First-principles data

formula, space group, theory, alloy formation enthalpy from the I4/mmm parent compounds Ca2ZnN2 and Ba2ZnN2 [meV per atom]
BaCa3Zn2N4, Amm2, LDA, 98.90